DFT results

Q: What does RPBE//r²SCAN+rVV10 give for the reaction Ti* + WCl6(g) → [1 W in Ti's place, with 2 Cl adsorbed]* + TiCl4(g) at a top Ti atom (originally bonded to 5 O) on bare anatase TiO2 (101) slab (1.55 nm² cell) (remark: not checked against measurements)?
A: The reaction energy of the conversion is -1.09 eV.